formula; space group; functional; formation energy per atom [eV/atom]
hexagonal CaEu₂H₆; P-62m; HSE06; -0.61
tetragonal BaLa₂O₅Pt; P4/mbm; PBE; -2.63